DFT results

According to LDA, orthorhombic LiCoCl3 (Cmc2_1) (AFM, alternating (001) planes) (remark: doubtful: it includes the strain energy of another functional's geometry) has an energy difference ΔE relative to the calculation started from ferromagnetic (FM) order of 1.56 meV per Co atom.